crystal & symmetry & functional & remark & formation energy per atom [eV per atom] \\
\hline
GaAl$_2$BAs$_4$ & Cm, No. 8 & PBE & - & -0.06 \\
Cr$_2$Fe$_2$C & P4/mmm, No. 123 & PBE & doubtful & 0.16 \\
HfFeCoNi & Pmm2, No. 25 & WC & doubtful: it includes the strain energy of another functional's geometry & -0.16 \\
InAg$_7$S$_4$ & C2/m, No. 12 & PBEsol & - & -0.01 \\